Simulation summary

tetragonal Mg₃₀NiCrO₃₂ in #123; r2SCAN+U shifted to the HSE06 gap; theoretical E_onset − E_g 3.62 eV; energy at which direct absorption first reaches 10 per micrometre 6.99 eV; α_direct at λ = 589 nm 0.00 per μm; η_max of an ideal 0.5 μm thick solar cell (direct transitions only) 0.2 %
monoclinic rubidium ditungstate in #14; r2SCAN shifted to the HSE06 gap; long-wavelength index of refraction 1.99; electronic dielectric constant 3.95; n(589 nm) 2.04; optical birefringence (λ → ∞) 0.073; optical anisotropy Δn (589 nm) 0.087; Abbe number (ν_d) 26
CsYO2 in P63/mmc; HSE06; theoretical minimum direct energy gap 4.50 eV; theoretical fundamental gap including spin–orbit effects 4.21 eV
monoclinic CsTlSn₂Cl₆ in #15; r2SCAN+rVV10; principal component of the electric field gradient at the cesium site -4.58 ×10²¹ V/m²; Cs quadrupolar asymmetry parameter η_Q 0.32; Cs quadrupolar coupling constant C_Q (absolute value) 0.380 MHz; highest ν_NQR(Cs) 0.081 MHz; principal component of the electric field gradient at the thallium site -11.4 ×10²¹ V/m²; Tl quadrupolar asymmetry parameter η_Q 0.13
trigonal CaLaPt₂As₂ in #164; r2SCAN; average Bader volume of Ca 13.6 Å3; average Bader volume of La 20.9 Å3; average Bader volume of Pt 25.9 Å3; average Bader volume of As 22.8 Å3
orthorhombic ZrIrPdCu in #47; r2SCAN; resistivity–mean free path product along the worst axis 43.3 ×10⁻¹⁶ Ω m²
rhombohedral CoIrPt₂ in #160; r2SCAN; 3d orbital population per Co atom (occupied states) 7.6; occupied Co 3d band centre relative to E_F -2.87 eV; 5d orbital population per Ir atom (occupied states) 7.9; occupied Ir 5d band centre relative to E_F -3.45 eV; 5d orbital population per Pt atom (occupied states) 9.0; occupied Pt 5d band centre relative to E_F -3.71 eV
BaCaZnP2 in Cmc21; r2SCAN+rVV10; G-modulus 34.6 GPa; E 85.6 GPa; Poisson's ratio (μ) 0.24; density ρ 4.13 g/cm3; bulk modulus (K) 52.6 GPa; universal elastic anisotropy (A_U) 0.45
tetragonal La₂Co₃CuGe₄ in #115; r2SCAN; elastic stiffness C11 200 GPa; elastic stiffness C12 50.5 GPa; elastic stiffness C13 73.6 GPa; elastic stiffness C33 147 GPa; elastic stiffness C44 78.2 GPa; elastic stiffness C66 62.9 GPa
Sc2Mg2InGa in P-6m2; r2SCAN; 3d orbital population per Sc atom (occupied states) 1.9; occupied Sc 3d band centre relative to E_F -1.20 eV; 5s orbital population per In atom (occupied states) 1.4; occupied In 5s band centre relative to E_F -5.92 eV; 5p orbital population per In atom (occupied states) 3.3; occupied In 5p band centre relative to E_F -2.00 eV
monoclinic Ti₆FeNi₅ in #10; r2SCAN; titanium 3d density of states at the Fermi energy per eV per titanium atom 1.04; iron 3d density of states at the Fermi energy per eV per iron atom 0.56; nickel 3d density of states at the Fermi energy per eV per nickel atom 0.57
tetragonal MnPd₄Ag₃ in #139; r2SCAN; interband imaginary permittivity ε″ at 0.5 eV 28; interband imaginary permittivity ε″ at 0.75 eV 31; interband imaginary permittivity ε″ at 1 eV 23; interband imaginary permittivity ε″ at 1.25 eV 20; interband imaginary permittivity ε″ at 1.5 eV 20; interband imaginary permittivity ε″ at 2 eV 19
monoclinic TlMnPaSe₄ in #11; r2SCAN+rVV10; magnitude of m_s(Mn) with SOC 3.98 Bohr magnetons; magnitude of m_s(Pa) with SOC 0.14 Bohr magnetons
tetragonal SrCrCoP₂ in #119; r2SCAN; 3d orbital population per Cr atom (occupied states) 5.2; occupied Cr 3d band centre relative to E_F -2.38 eV; 3d orbital population per Co atom (occupied states) 8.0; occupied Co 3d band centre relative to E_F -1.90 eV; 3p orbital population per P atom (occupied states) 4.1; occupied P 3p band centre relative to E_F -3.88 eV
orthorhombic Pb₂BiVO₆ in #62; r2SCAN; 6p orbital population per Bi atom (occupied states) 1.3; centre of gravity of the occupied Bi 6p states with respect to the top of the valence band -3.35 eV; 3d orbital population per V atom (occupied states) 3.0; centre of gravity of the occupied V 3d states with respect to the top of the valence band -3.31 eV; 2p orbital population per O atom (occupied states) 4.9; centre of gravity of the occupied O 2p states with respect to the top of the valence band -2.35 eV
RuBrCl5 in C2/c; r2SCAN+rVV10 shifted to the HSE06 gap; theoretical E_onset − E_g 0.02 eV; energy at which direct absorption first reaches 10 per micrometre 2.07 eV; η_max of an ideal 0.5 μm thick solar cell (direct transitions only) 24.0 %
orthorhombic La₄RhSi₃ in #25; r2SCAN; average Bader volume of La 25.0 Å3; average Bader volume of Rh 26.7 Å3; average Bader volume of Si 25.9 Å3
monoclinic Sc₃Ni₄Zn₂ in #12; r2SCAN; enthalpy of formation -0.41 eV/atom
monoclinic Sr₇O(BO₃)₄ in #15; r2SCAN; average Bader volume of Sr 16.4 Å3; average Bader volume of B 1.6 Å3; average Bader volume of O 16.0 Å3
orthorhombic Mg₂Au₈Ge in #71; r2SCAN; distance between the nearest gold and germanium atoms 2.53 Å; distance between the nearest magnesium and gold atoms 2.79 Å; Au–Au nearest-neighbor distance 2.82 Å
hexagonal TlMo₃Se₃ in #176; r2SCAN+rVV10; visible transmittance T_vis at a film thickness of 10 nm 26 %; spectral width of the indefinite-permittivity range 0.37 eV; average interband dielectric loss factor ε″ over the 800–2500 nm band 0.86
hexagonal ZrAgZn in #194; r2SCAN; Fermi-level density of states 0.46 per eV per atom
rhombohedral K₄HgBi₂ in #166; r2SCAN+rVV10; principal component of the electric field gradient at the bismuth site 58.6 ×10²¹ V/m²; Bi quadrupolar asymmetry parameter η_Q 0.00; Bi quadrupolar coupling constant C_Q (absolute value) 598 MHz; highest ν_NQR(Bi) 99.7 MHz
cubic Rb₂TlGaF₆ in #225; r2SCAN; principal component of the electric field gradient at the rubidium site 0.00 ×10²¹ V/m²; principal component of the electric field gradient at the thallium site 0.00 ×10²¹ V/m²; principal component of the electric field gradient at the gallium site 0.00 ×10²¹ V/m²; principal component of the electric field gradient at the fluorine site 8.25 ×10²¹ V/m²; F quadrupolar asymmetry parameter η_Q 0.00
orthorhombic NbCo₂B₄ in #71; r2SCAN; L* (CIELAB colour) 78; CIELAB a* (+ red, − green) 0.00; b* (CIELAB color) 4; C* value in CIELAB color space 4
In2(BF4)F in Cm; r2SCAN+rVV10 shifted to the HSE06 gap; energy at which direct absorption first reaches 10 per micrometre 1.51 eV; η_max of an ideal 0.5 μm thick solar cell (direct transitions only) 32.1 %
orthorhombic Ta₆Nb₅Ir in #71; r2SCAN; theoretical fundamental gap including spin–orbit effects 0.00 eV
trigonal PdAuSn₂ in #164; r2SCAN; palladium 4d density of states at the Fermi energy per eV per palladium atom 0.18; gold 5d density of states at the Fermi energy per eV per gold atom 0.085; tin 5s density of states at the Fermi energy per eV per tin atom 0.081; tin 5p density of states at the Fermi energy per eV per tin atom 0.38
orthorhombic SrIrIn₃Ga in #51; r2SCAN; compression modulus 69 GPa
monoclinic RbAgMoO₄ in #11; r2SCAN; principal component of the electric field gradient at the rubidium site -3.49 ×10²¹ V/m²; Rb quadrupolar asymmetry parameter η_Q 0.79; Rb quadrupolar coupling constant C_Q (absolute value) 11.3 MHz; highest ν_NQR(Rb) 6.19 MHz; principal component of the electric field gradient at the silver site 8.71 ×10²¹ V/m²; Ag quadrupolar asymmetry parameter η_Q 0.98
LaYCu2Ga2 in P-3m1; r2SCAN; volume per atom 20.7 Å³ per atom
monoclinic Pt₅B in #14; r2SCAN; resistivity–mean free path product along the worst axis 10.7 ×10⁻¹⁶ Ω m²